Computed values

At the PBEsol+D3 level, a sheet of Bi2Sb2Se3Te3 (space group C2/m) (1 layer) shows a CBM depth below vacuum of 4.6 eV.